Calculated properties

crystal & system & method & remark & ¹⁷O quadrupolar coupling constant C_Q [MHz] & quadrupole asymmetry parameter η \\
\hline
amorphous InGaZnO4 & O atom (bonded to 1 In, 2 Ga and 1 Zn; 3.07 Å from the defect) at interstitial H (charge -1; as H on metal; nearest metals Zn at 1.7 Å, In at 1.8 Å, Ga at 2.9 Å, Zn at 3.0 Å and In at 3.2 Å) & r²SCAN & such values missed their lab check; a learned potential made the glass; usually not the lowest form at this charge; includes a lasting rearrangement of the glass & -2.44 & 0.63 \\